Computed values

formula & space group & case & experiment & functional & remark & result \\
\hline
MgSn2 & R32 & - & - & DFT-HSE06 & doubtful & average DOS within approximately ±0.4 eV of the Fermi level 0.380 states/eV per atom \\
AlN$_3$Ti$_4$ MAX phase & - & chromium substituting for aluminum (Cr$_\text{Al}$), 25% Cr & - & PBEsol+DMFT & - & largest long-lived d-shell local moment in the paramagnetic state 3.982 μ_B; maximum instantaneous local moment of a d shell 4.152 μ_B \\
Ag2S & P212121 & (001) surface, 7.1 Å film & bulk Ag2S (P21/c): band gap = 1.1 eV & DFT-HSE06 & - & theoretical direct band gap 1.374 eV \\
Nb2WReSe8 & Pmm2 & Bi substituting for Re, 1 in 4 & - & MACE-MPA-0 (machine-learned potential) & doubtful: it includes the strain energy of another functional's geometry & ΔE$_{sub}$ 1.08 eV \\
intermetallic SrCo$_2$Ga$_5$(100) surface & Immm & 7.9 Å film & - & DFT-r2SCAN & - & work function 4.22 eV \\
V6Cr2Mo3In & Immm & - & - & DFT-r2SCAN & - & average DOS within approximately ±0.4 eV of the Fermi level 0.777 states/eV per atom; mixing energy relative to V$_6$Cr$_5$In and V$_6$Mo$_5$In in the Immm structure 5.942 meV atom⁻¹ \\
SiO2 & R-3 & Ga substituting for Si, 1 in 12 & undoped SiO2 (amorphous): band gap = 8.9 eV (approximate) & PBE0 & - & theoretical largest spacing between adjacent energy levels near the Fermi level 5.325 eV; theoretical energy gap between occupied and unoccupied states 2.508 eV; net μ$_{spin}$ per cell 1 μ_B; maximum local spin moment 0.472 μ_B \\
intermetallic Ag$_3$Cu(11$\bar{2}$0) surface & P$\bar{6}$m2 & 7.0 Å film & - & DFT-r2SCAN & doubtful: the cells may differ in a second way, such as a distortion that only some of them made, so their differences needn't come from the stated change & work function 4.28 eV \\
intermetallic Mg$_5$Bi(10$\bar{1}$0) surface & R32 & 4.8 Å film & - & r2SCAN+D3(BJ)-ATM & - & work function 3.58 eV \\
intermetallic Co$_2$Pt$_2$Ni$_3$(100) surface & C2/m & 12.0 Å film & - & DFT-HSE06 & - & average DOS within approximately ±0.2 eV of the Fermi level 0.275 states/eV per atom; spin polarization near the Fermi level -12.51 % \\
W3Al & Pm-3n & In substituting for Al, 1 in 8 & - & MACE-MPA-0 (machine-learned potential) & - & ΔE$_{sub}$ 2.08 eV \\
intermetallic TiCu$_2$(010) surface & Cmcm & 9.0 Å film & - & DFT-HSE06 & doubtful: it includes the strain energy of another functional's geometry & specific surface energy 1.85 J/m^2 \\
C15 TaV$_2$ & Fd$\bar{3}$m & gallium substituting for vanadium (Ga$_\text{V}$), 1 in 16 & - & WC & - & average DOS within approximately ±0.4 eV of the Fermi level 1.014 states/eV per atom \\
Br$_2$Cl$_2$Cs$_2$I$_2$Sn & Fmmm & - & - & rSCAN & doubtful: it includes the strain energy of another functional's geometry & formation energy -1.48 eV/atom \\
GeSb2Te4 & Pbam & sheet, 2 layers & - & DFT-HSE06 & - & theoretical electronic band gap 0.65 eV \\
Ca$_2$WO$_5$ (calcium tungsten oxide) & C2 & scandium substituting for calcium (Sc$_\text{Ca}$), 1 in 8 & - & DFT-r2SCAN & doubtful & net μ$_{spin}$ per cell 0.333 μ_B; maximum local spin moment 0.079 μ_B \\